Calculated properties

1. Ru2Rh3Pt4 (C2/m), (1 0 0)-oriented surface, film thickness 16.4 Å: optB88-vdW calculated band gap 0.00 eV
2. MgHg3S4 (P-43m): MVS calculated band gap 1.55 eV
3. WRuCu2Al6 (Amm2), (010) surface, 8.5 Å film: r2SCAN calculated band gap 0.00 eV
4. HfRu2Ge (Fm-3m), (1 1 0)-oriented surface, film thickness 4.4 Å: HSE12s calculated band gap 0.00 eV
5. CaMg5Ag2 (Immm), (0 1 0)-oriented surface, film thickness 13.0 Å: PBEsol calculated band gap 0.00 eV
6. Ir2Pt (P-3m1): HSE06 calculated band gap 0.00 eV
7. Hf3CoGe2 (Pnma): HISS calculated band gap 0.00 eV
8. CoPd2Cu3Sn2 (Pmmm): HISS calculated band gap 0.00 eV
9. NbW2 (Cmmm): r2SCAN calculated band gap 0.00 eV
10. Sc5ZrRu6 (Immm), (001) surface, 13.5 Å film: HISS calculated band gap 0.00 eV
11. Mn6Co5Ga (Cmmm), (0 1 0)-oriented surface, film thickness 18.1 Å: r2SCAN calculated band gap 0.00 eV
12. MgHfTiO5 (Cmc21): r2SCAN calculated band gap 3.70 eV